DFT-r2SCAN predicts that ScGaO3 (space group P63cm) has an ε<sub>∞</sub> (r2SCAN) of 4.17. isotropic Eliashberg theory in r2SCAN predicts that PaAs<sub>2</sub> (space group P4/nmm, no. 129) has an isotropic Eliashberg T<sub>c</sub> (r2SCAN) of 0.0 K. DFT-r2SCAN gives MgGa2GeN4 (space group I-4) a modulus of rigidity (G) of 101 GPa and an elastic modulus of 257 GPa. DFT-HSE06 predicts that Zn<sub>3</sub>MnS<sub>4</sub> (space group P3m1, no. 156) has a theoretical minimum direct energy gap of 3.40 eV. the bands' velocities (r2SCAN, with PBEsol's spin-orbit correction) gives BiIn<sub>4</sub>Se<sub>3</sub> (space group I4/mmm, no. 139) a plasma frequency ω<sub>p</sub> (r²SCAN, with any spin-orbit correction) of 5.01 eV. DFT-r2SCAN gives the (11-1) surface of Mg3HgO4 (space group Cm) a specific surface energy of 1.07 J/m^2. HSE06 with spin-orbit coupling where it matters, averaged at 300 K predicts that La<sub>3</sub>SnS<sub>6</sub> (space group Cm, no. 8) (carriers: holes) has an avg. m<sub>h</sub>* at the HSE06 level of 2.73 m_e. r2SCAN+rVV10 predicts that 1T-vanadous chloride has a maximum local moment m<sub>max</sub> of 2.42 μ_B, a saturation magnetic polarisation J<sub>s</sub> of 0.00 T and a FM stabilisation energy against the most favourable competing order of -57 meV per magnetic atom. DFT-HSE06 predicts that lithium tetrathioantimonate (space group Pmn2<sub>1</sub>, no. 31) has a theoretical minimum direct energy gap of 3.43 eV. r2SCAN's bands fitted to HSE06's (with spin-orbit coupling) gives Cu2ZnGeTeS3 (space group Cm) an electronic band gap used (HSE06 hybrid functional, spin-orbit effects included) of 1.20 eV. derived from AMSET without the carriers' screening of phonons (r2SCAN's bands fitted to HSE06's, with spin-orbit coupling), and from the phonons' Boltzmann equation (r2SCAN) predicts that orthorhombic distrontium silicide has an n-type zT_max at 900 K with κ<sub>lat</sub> extrapolated from 300 K of 0.765. DFT-HSE06 predicts that K<sub>3</sub>MnO<sub>3</sub> (space group P2<sub>1</sub>/c, no. 14) has a theoretical minimum direct energy gap of 3.15 eV.